DFT results

Within PBEsol, the band of the Si-H stretch of SiH bonded to Ge and two Si (one mode per cell) at the reacting site after the step SiH4(g) → SiH3* + H* (at two bonded surface atoms (bare Ge and bare Ge)) on otherwise H-covered Si(110) (1.3 nm² cell) (remark: the product may have lower forms) is found to have an average interatomic distance in the bonds that stretch of 1.508 Å.
The band of the antisymmetric C-H stretch of CH3 bonded to N (2 modes per cell) at the reacting site after the step N-H* + SiMe2(NMe2)2 → N-SiMe2(NMe2)* + HNMe2 on (0001) surface of β-Si3N4 bearing 6.0 NH2 and 6.0 NH per square nanometer (1.5 nm² cell) was studied in PBEsol (remark: the product may have lower forms), where its average interatomic distance in the bonds that stretch equals 1.103 Å.
Within PBEsol, the band of the Si-O stretch of OH bonded to Si (the lower in wavenumber of 2 such; one mode per cell) at the reacting site after the step O-SiH3* + H2O → O-SiH2(OH)* + H2 (earlier: SiH3(NiPr2) binds at O-H and loses NiPr2 as HNiPr2) on α-cristobalite SiO2(101) with 4.9 single silanols per nm² (1.6 nm² cell) (remark: the product may have lower forms) is found to have an average interatomic distance in the bonds that stretch of 1.658 Å.
The band of the Hf-O stretch of OH bonded to Hf (mixed with the torsion of OH bonded to Hf; one mode per cell) at the reacting site before the step O-H* + SiMe3Cl → O-SiMe3* + HCl on (-111) facet of monoclinic HfO2 hydroxylated to 2.3 terminal and 2.3 bridging OH sites per nm² (1.3 nm² cell) was studied in rev-vdW-DF2, where its average interatomic distance in the bonds that stretch equals 2.050 Å.
Within HSE06-D3(BJ), the band of the Al-N stretch of NH2 bonded to Al (mixed with the motion of the slab's own bonds; one mode per cell) at the reacting site after the step N-H* + HfCl4 → N-HfCl3* + HCl on AlN(10-10) surface with each top-layer Al capped by one NH2 and each top-layer N by one H (0.9 nm² cell) (remark: the product may have lower forms) is found to have an average interatomic distance in the bonds that stretch of 1.816 Å.